Simulation summary

* oxygen vacancy near the a-Al2O3/a-SiO2 interface, at a depth of 5.2 Å in amorphous Al2O3 from interface 1, 4-fold coordinated by Al: HSE06 (remark: one site in one model; a metastable level; the glass itself may hold the carrier; a nearby site is lower; a lower state of another sort isn't counted; includes a wider rearrangement of the stack; not converged with the cell's size; a lower structure may be missing; this method missed its lab check) transition level above valence band of amorphous Al2O3 (+2/+1) 4.70 eV, transition level below conduction band of amorphous Al2O3 (+2/+1) 0.74 eV, transition level above valence band of amorphous SiO2 (+2/+1) 5.21 eV, transition level below conduction band of amorphous SiO2 (+2/+1) 2.26 eV